DFT results

With r2SCAN, we obtain for an O atom (bonded to 1 In and 3 Zn; 3.28 Å from the defect) at an O vacancy with two H 4.1 and 4.2 Å away (charge 0; as two H on metals; the missing O was bonded to 4 In; the metals nearest to the vacant site are In at 2.3 Å, In at 2.6 Å, In at 2.6 Å, In at 2.8 Å and Zn at 3.0 Å) in amorphous InZnO_x (In/Zn = 1/2) (remark: not checked against measurements; a learned potential made the glass; with the core hole its sign may differ) a ΔEB(O 1s, initial state) with respect to the pristine-film O average of 0.32 eV and a change in the atom's initial-state O 1s binding energy on introducing the defect of 0.00 eV.
Calculations on an O atom (bonded to 1 In and 2 Ga; 3.21 Å from the defect) at interstitial H (charge -1; as a hydroxyl; nearest metals Ga at 2.4 Å, Zn at 2.5 Å, Ga at 2.8 Å, In at 2.8 Å and Zn at 3.0 Å) in amorphous indium gallium zinc oxide with an atomic ratio of In:Ga:Zn = 1:4:1 with r2SCAN (remark: not checked against measurements; a learned potential made the glass; metals trap two of the electrons, and in HSE06 such forms are almost never as stable as charge +1; without the cell's charged background, about 0.2 eV higher per unit of positive charge; with the core hole its sign may differ) yield a ΔEB(O 1s, initial state) with respect to the pristine-film O average of -0.06 eV and a change in the atom's initial-state O 1s binding energy on introducing the defect of -0.17 eV.
With r2SCAN, we obtain for an O atom (bonded to 3 Ga; 3.15 Å from the defect) at an O vacancy with one H 2.6 Å away (charge -1; as H on metal; the missing O was bonded to 4 Ga; the metals nearest to the vacant site are Ga at 1.5 Å, Ga at 1.8 Å, Ga at 2.3 Å, Ga at 2.3 Å and Ga at 3.3 Å) in glassy Ga2O3 (remark: not checked against measurements; a learned potential made the glass; metals trap two of the electrons; without the cell's charged background, about 0.2 eV higher per unit of positive charge; with the core hole its sign may differ) a ΔEB(O 1s, initial state) with respect to the pristine-film O average of -0.20 eV and a change in the atom's initial-state O 1s binding energy on introducing the defect of -0.10 eV.
With r2SCAN, we obtain for an O atom (bonded to 2 In and 2 Ga; 3.79 Å from the defect) at an O vacancy with one H 3.0 Å away (charge -1; as H on metal; the missing O was bonded to 3 Ga; the metals nearest to the vacant site are Ga at 1.4 Å, Ga at 1.7 Å, Ga at 2.2 Å, Ga at 3.5 Å and Ga at 3.5 Å) in amorphous InGaO_x (In/Ga = 1/5) (remark: not checked against measurements; a learned potential made the glass; metals trap two of the electrons, and in HSE06 such forms are almost never as stable as charge +1; includes a lasting rearrangement of the glass; without the cell's charged background, about 0.2 eV higher per unit of positive charge; with the core hole its sign may differ) a ΔEB(O 1s, initial state) with respect to the pristine-film O average of 0.16 eV and a change in the atom's initial-state O 1s binding energy on introducing the defect of -0.16 eV.
With r2SCAN, we obtain for an O atom (neighbours Ga at 1.85 Å (which has 4 O), In at 2.10 Å (5 O), In at 2.18 Å (6 O); 3.98 Å from the defect) at an O vacancy (charge +2; the missing O was bonded to 3 Ga; nearest metals Ga at 2.0 Å, Ga at 2.2 Å, Ga at 2.3 Å, Ga at 3.2 Å and In at 3.5 Å) in amorphous InGaO_x (In/Ga = 1/1) (remark: not checked against measurements; a learned potential made the glass; without the cell's charged background, about 0.2 eV higher per unit of positive charge; with the core hole its sign may differ) a ΔEB(O 1s, initial state) with respect to the pristine-film O average of -0.06 eV and a change in the atom's initial-state O 1s binding energy on introducing the defect of 0.38 eV.
Calculations on an O atom (bonded to 2 Ga and 2 Zn; 3.15 Å from the defect) at interstitial H (charge -1; as H on metal; nearest metals Zn at 1.8 Å, Ga at 1.8 Å, Zn at 2.2 Å, Zn at 2.5 Å and Zn at 2.7 Å) in amorphous indium gallium zinc oxide with an atomic ratio of In:Ga:Zn = 1:1:4 with r2SCAN (remark: not checked against measurements; a learned potential made the glass; usually not the lowest form at this charge; without the cell's charged background, about 0.2 eV higher per unit of positive charge; with the core hole its sign may differ) yield a ΔEB(O 1s, initial state) with respect to the pristine-film O average of -0.06 eV and a change in the atom's initial-state O 1s binding energy on introducing the defect of 0.03 eV.
With r2SCAN, we obtain for an O atom (bonded to 2 Ga and 1 Zn; 3.37 Å from the defect) at interstitial H (charge +1; as a hydroxyl; nearest metals Ga at 2.4 Å, Ga at 2.4 Å, Ga at 2.8 Å, Zn at 2.9 Å and Ga at 3.0 Å) in amorphous GaZnO_x (Ga/Zn = 5/1) (remark: not checked against measurements; a learned potential made the glass; without the cell's charged background, about 0.2 eV higher per unit of positive charge; with the core hole its sign may differ) a ΔEB(O 1s, initial state) with respect to the pristine-film O average of -0.01 eV and a change in the atom's initial-state O 1s binding energy on introducing the defect of 0.03 eV.
With r2SCAN, we obtain for an O atom (bonded to 2 In, 1 Ga and 1 Zn; 2.90 Å from the defect) at an O vacancy holding one H (charge -1; as H on metal; the missing O was bonded to 1 In, 1 Ga and 2 Zn; nearest metals Ga at 1.7 Å, Zn at 1.9 Å, Zn at 1.9 Å, In at 2.6 Å and Ga at 3.2 Å) in amorphous indium gallium zinc oxide with an atomic ratio of In:Ga:Zn = 4:2:3 (remark: not checked against measurements; a learned potential made the glass; metals trap two of the electrons, and in HSE06 such forms are almost never as stable as charge +1; without the cell's charged background, about 0.2 eV higher per unit of positive charge; with the core hole its sign may differ) a ΔEB(O 1s, initial state) with respect to the pristine-film O average of 0.40 eV and a change in the atom's initial-state O 1s binding energy on introducing the defect of -0.25 eV.